Calculated properties

spinel CdCr$_{2}$S$_{4}$ (Fd$\bar{3}$m) by hybrid DFT (HSE06) -> calculated bandgap 1.82 eV; vs experiment: optical gap = 1.6 eV (spinel, 300 K, approximate)
MgSnO$_{2}$ (P4mm), pressure: 4 GPa by HSE06@PBE -> calculated bandgap 2.28 eV
Ca$_{2}$TiPtO$_{6}$ (C2/m), (010) biaxial strain, ε = -1% by DFT (PBEsol) -> calculated bandgap 1.15 eV
AlB2-type TiB$_{2}$ by MS2 -> calculated bandgap 0.00 eV; vs experiment: band gap = 0 eV (a metal, no gap)